Simulation summary

hybrid DFT (HSE06) gives Ba replacing Hf paired with Cu in an interstitial position (Ba_{Hf}–Cuᵢ) in monoclinic HfO₂ (P2₁/c) (charge +1, spin 1, about C1 symmetry, nucleus: O with 1 Cu at 1.90 Å, 2 Hf at 2.02 to 2.14 Å and 1 Ba at 2.44 Å, 1.9 Å from the atom with the most spin) a net p spin on the atom (in its PAW sphere) of 0.072 electrons.

hybrid DFT (HSE06) predicts that B replacing Al paired with B replacing Al (B_{Al}–B_{Al}) in w-AlN (charge -1, spin 1/2, about C1 symmetry, nucleus: N with 1 B at 1.58 Å and 3 Al at 1.91 to 1.92 Å, 1.58 Å from the atom with the most spin) (remark: this charge is never the stable one) has a net p spin on the atom (in its PAW sphere) of 0.013 electrons.

hybrid DFT (HSE06) gives Ge replacing Zr paired with Y replacing Zr (Ge_{Zr}–Y_{Zr}) in monoclinic ZrO₂ (P2₁/c) (charge 0, spin 1/2, about C1 symmetry, nucleus: O with 3 Zr at 2.06 to 2.15 Å, 2.76 Å from the atom with the most spin) (remark: a lower, rearranged state exists) a net p spin on the atom (in its PAW sphere) of 0.014 electrons.

hybrid DFT (HSE06) predicts that N replacing O paired with the Al vacancy (N_{O}–V_{Al}) in θ-Al₂O₃ (charge +3, spin 1/2, on the Al site with 4 O at a mean 1.77 Å and the O site with 3 Al at a mean 1.83 Å, about Cs symmetry, nucleus: O with 1 N at 1.32 Å and 1 Al at 1.89 Å, 1.32 Å from the atom with the most spin, mean of 2 alike) has a net p spin on the atom (in its PAW sphere) of 0.129 electrons.